First-principles data

Within GGA-PBEsol, monoclinic Cd6S5Se (space group Cm, no. 8) (+3% biaxial strain parallel to (001)) is found to have a maximum first-shell Se–neighbour separation r_max of 2.649 Å and a strain component in the direction normal to (001) of -3.854 %. beta-Ag8SnSe6 (-1.5% biaxial strain parallel to (001)) was studied in GGA-PBE, where its maximum first-shell Se–neighbour separation r_max equals 3.036 Å and its strain component in the direction normal to (001) equals 2.262 %. Within GGA-PBEsol, orthorhombic ordered Zn0.5Cd0.5Se0.5Te0.5 (space group Pmm2, no. 25) ([010] axis strained uniaxially by -2%) is found to have a maximum first-shell Se–neighbour separation r_max of 2.631 Å and an average strain perpendicular to the loading direction of 0.633 %. Within r2SCAN+D3(BJ), monoclinic ZrSnS2Se2 (space group Cm, no. 8) (+1.2% biaxial strain parallel to (100)) is found to have a maximum first-shell Se–neighbour separation r_max of 2.791 Å and a strain component in the direction normal to (100) of -0.953 %. HfPtSe4 (space group P2/m) (-2% biaxial strain in the (100) plane) was studied in PBE+D3(BJ), where its maximum first-shell Se–neighbour separation r_max equals 2.653 Å and its strain component in the direction normal to (100) equals 1.784 %. Within r2SCAN+D3(BJ), Mo2S3Se (space group P21/m) (-2.4% biaxial strain in the (001) plane) is found to have a maximum first-shell Se–neighbour separation r_max of 2.507 Å and a strain component in the direction normal to (001) of 1.022 %. Within GGA-PBE, monoclinic ordered Pb2ZnSe0.5Te2.5 (space group Pm, no. 6) ([100] axis strained uniaxially by +1%) is found to have a maximum first-shell Se–neighbour separation r_max of 3.183 Å and an average strain perpendicular to the loading direction of -0.262 %. Within rev-vdW-DF2, Sn2Ge2SeTe3 (space group Pm) (-2.25% uniaxial strain along [100]) is found to have a maximum first-shell Se–neighbour separation r_max of 2.846 Å and an average strain perpendicular to the loading direction of 0.746 %. GeSc2SeTe3 (space group Imm2) was studied in GGA-PBEsol, where its maximum first-shell Se–neighbour separation r_max equals 2.862 Å. TaPtSe4 (space group C2/c) (-0.75% uniaxial strain along [010]) was studied in PBE+D3(BJ), where its maximum first-shell Se–neighbour separation r_max equals 2.654 Å and its average strain perpendicular to the loading direction equals 0.274 %. Within GGA-PBEsol, orthorhombic ordered Mg0.5Cd0.5S0.5Se0.5 (space group Pmm2, no. 25) (-3% biaxial strain parallel to (001)) is found to have a maximum first-shell Se–neighbour separation r_max of 2.603 Å and a strain component in the direction normal to (001) of 4.318 %. Within GGA-PBE, orthorhombic GeSc2Se2Te2 (space group Imm2, no. 44) ([001] axis strained uniaxially by -1.2%) is found to have a maximum first-shell Se–neighbour separation r_max of 2.903 Å and an average strain perpendicular to the loading direction of 0.126 %.